Simulation summary

LaY2In [I-4m2, #119]; r2SCAN; nearest neighbours (La–Y) 3.44 Å; nearest neighbours (Y–In) 3.44 Å
LaMg9Pd2 [I41/amd, #141]; r2SCAN; nearest neighbours (Mg–Pd) 2.80 Å; nearest neighbours (Mg–Mg) 2.87 Å; nearest neighbours (La–Mg) 3.63 Å
KNb2PS10 [Pca21]; r²SCAN+rVV10; nearest neighbours (P–S) 1.98 Å; nearest neighbours (S–S) 2.02 Å; nearest neighbours (Nb–S) 2.47 Å; nearest neighbours (K–S) 3.25 Å
TlSm2F7 [Cmmm, #65]; r2SCAN; nearest neighbours (Sm–F) 2.24 Å; nearest neighbours (Tl–F) 3.09 Å
Mg2GaGe [P21/m]; r2SCAN; nearest neighbours (Ga–Ge) 2.54 Å; nearest neighbours (Mg–Ga) 2.69 Å; nearest neighbours (Mg–Ge) 2.72 Å
Ca2AuGa [P21/m]; r2SCAN; nearest neighbours (Au–Ga) 2.63 Å; nearest neighbours (Ca–Ga) 3.13 Å; nearest neighbours (Ca–Au) 3.17 Å
Li2CeCmMo4O16 [P-4, #81]; r²SCAN+U; nearest neighbours (Mo–O) 1.77 Å; nearest neighbours (Li–O) 2.27 Å; nearest neighbours (Cm–O) 2.41 Å; nearest neighbours (Ce–O) 2.47 Å
C12H18IN [P21, #4]; r²SCAN+rVV10; nearest neighbours (C–H) 1.08 Å; nearest neighbours (C–C) 1.38 Å; nearest neighbours (C–N) 1.49 Å; nearest neighbours (H–I) 2.84 Å